TiMoSe3Te (P3m1) by PBE+D3(BJ) → volume 21 Å³ per atom
BaSrPb2O6 (Imm2), +3% shear strain between [100] and [010] by DFT-PBEsol (remark: doubtful) → hole mass (harmonic mean over directions) 1.001 m_e
TiSnS2Se2 (P3m1) by PBE+D3(BJ) → volume 22 Å³ per atom
Mg2CdSn2S5 (I4/mmm) by vdW-DF-cx → density of states within about 0.2 eV of the Fermi level 0.139 states/eV per atom